We ran r2SCAN on Ca3NPb (space group Pm-3m) and found that its V/N is 23.6 Å³ per atom.